Computed values

r2SCAN+rVV10 predicts that Ag2Sc4O7 (P63/mmc) has a formation energy of -2.98 eV per atom.
DFT (r2SCAN) predicts that MgMo5O8 (P21/c) has a formation energy of -1.97 eV per atom.
r2SCAN+rVV10 gives MgIn3ON3 (Pmc21) a formation energy of -0.74 eV per atom.
r2SCANh gives La4MgW8O27 (P-3c1) a formation energy of -2.67 eV per atom.